Calculated properties

## one HF molecule on free-standing graphene with a trivacancy, bound by physisorption
r2SCAN+rVV10 results
remark: the molecule can also react with the sheet
centre-of-mass distance to the sheet's mid-plane: 2.60 Å
lateral dist. from CoM to defect center: 0.68 Å
angle between the line from the molecule's F to its H and the normal that points away from the sheet: 144 degrees
Bader charge q of the molecule: -0.04 e
shortest H(molecule)–C(sheet) distance: 2.21 Å
intramolecular F-H bond length: 0.939 Å